Simulation summary

LaLuN2 in P4/mmm / PET-OMat-S+D3(BJ) (machine-learned potential) (remark: doubtful: the cell and its end members may not have kept one structure) / energy of mixing from LuN and LaN in the Fm-3m structure: 171.5 meV/atom